| Compound | Space group | Theory | Result |
|---|---|---|---|
| orthorhombic RbPbBr<sub>3</sub> | Cmcm, No. 63 | r²SCAN + SOC | valence spin splitting 0.00 meV; valence spin splitting coefficient α 0.00 eV Å; conduction spin splitting 0.00 meV; conduction spin splitting coefficient α 0.00 eV Å |
| Pb2SCl2 | P-3m1 | r²SCAN + SOC | valence spin splitting 0.00 meV; valence spin splitting coefficient α 0.00 eV Å; conduction spin splitting 0.00 meV; conduction spin splitting coefficient α 0.00 eV Å |
| monoclinic NaZnPO<sub>4</sub> | P2<sub>1</sub>/c, No. 14 | r²SCAN + SOC | valence spin splitting 0.00 meV; valence spin splitting coefficient α 0.00 eV Å; conduction spin splitting 0.00 meV; conduction spin splitting coefficient α 0.00 eV Å |
| Mg2CdS3 | Fdd2 | r²SCAN + SOC | valence spin splitting 0.00 meV; conduction spin splitting 0.00 meV |